Simulation summary

| crystal | space group | method | excess of the least direct gap over the band gap by DD-r2SCANH [eV] |
|---|---|---|---|
| (CO2)(TeF6) | No. 10 | DD-r2SCANH with spin-orbit coupling | 0.13 |
| K2ZnZrSe4 | No. 8 | DD-r2SCANH with spin-orbit coupling | 0.00 |
| KZnHTe | No. 186 | DD-r2SCANH with spin-orbit coupling | 0.00 |
| CaMgS2 | No. 166 | DD-r2SCANH | 1.06 |
| In2S3 | No. 167 | DD-r2SCANH with spin-orbit coupling | 0.23 |
| RaHgTe2 | No. 140 | DD-r2SCANH with spin-orbit coupling | 0.17 |
| MgTe | Fm-3m | DD-r2SCANH with spin-orbit coupling | 2.03 |
| InAl2Sb3 | No. 9 | DD-r2SCANH with spin-orbit coupling | 0.00 |
| Tl2CdO2 | No. 166 | DD-r2SCANH with spin-orbit coupling | 1.06 |
| LiAlW2N4 | Pnnm | DD-r2SCANH with spin-orbit coupling | 0.79 |
| vacancy-ordered double perovskite Cs2TeCl6 | - | DD-r2SCANH with spin-orbit coupling | 0.20 |
| Ga2Al4O9 | No. 165 | DD-r2SCANH with spin-orbit coupling | 0.06 |
| ordered CuGaTe1.5S0.5 | No. 5 | DD-r2SCANH with spin-orbit coupling | 0.00 |
| RbCu2PaS4 | C2/m | DD-r2SCANH with spin-orbit coupling | 0.22 |
| MgSnF6 | No. 148 | DD-r2SCANH with spin-orbit coupling | 0.00 |
| Tl2WO4 | No. 5 | DD-r2SCANH with spin-orbit coupling | 0.22 |
| BeZnPo2 | No. 122 | DD-r2SCANH with spin-orbit coupling | 0.00 |
| MgBeSn2As4 | No. 82 | DD-r2SCANH with spin-orbit coupling | 0.00 |
| Zn2Ti3O8 | No. 186 | DD-r2SCANH with spin-orbit coupling | 0.07 |
| NbO(PO4) | P4/n | DD-r2SCANH with spin-orbit coupling | 0.24 |
| yellow-phase RbSnI3 | - | DD-r2SCANH with spin-orbit coupling | 0.00 |
| WSbAsSe2 | No. 29 | DD-r2SCANH with spin-orbit coupling | 0.26 |
| double perovskite Rb2NaInF6 | - | DD-r2SCANH with spin-orbit coupling | 0.00 |
| ZnGeWO6 | No. 149 | DD-r2SCANH with spin-orbit coupling | 0.11 |
| Zn2BeSe3 | No. 9 | DD-r2SCANH with spin-orbit coupling | 0.00 |
| ferroelectric orthorhombic ZrO2 | - | DD-r2SCANH with spin-orbit coupling | 0.15 |
| Be2Sn3Se3S3Br4 | No. 10 | DD-r2SCANH with spin-orbit coupling | 0.18 |
| Na3CuTe2 | No. 72 | DD-r2SCANH with spin-orbit coupling | 0.00 |
| RaPb2TeSe2 | No. 164 | DD-r2SCANH with spin-orbit coupling | 0.00 |
| Ba16CuAl6NbSb8S40 | No. 1 | DD-r2SCANH with spin-orbit coupling | 0.00 |
| Ba4Sb2O | No. 54 | DD-r2SCANH with spin-orbit coupling | 0.00 |
| BiAl(AsO3)(BO3) | No. 4 | DD-r2SCANH with spin-orbit coupling | 0.04 |